Computed values

compound & space group & theory & calculated energy band gap [eV] \\
\hline
AlCd$_2$AgTe$_4$ & I$\bar{4}$2m & HSE & 1.83 \\
Y$_3$TlTe$_2$ & Immm & r²SCAN+rVV10 & 0.00 \\